According to PBE+D3(BJ), Sb(Te) (next to 3 In) in Ga3InTe2Se2 (#156) (on 1 of 8 sublattice sites) (remark: doubtful: the moment doesn't fit the electron count, so bands are partly filled on this k-mesh) has a total spin moment ms of the cell of 0.554 μB and a maximum local spin moment of 0.122 μB.

According to SCAN, neutral V(P) in AlB2N2P (#8) (periodic cell with 36 atoms) (remark: doubtful) has a total spin moment ms of the cell of 0.333 μB and a maximum local spin moment of 0.050 μB.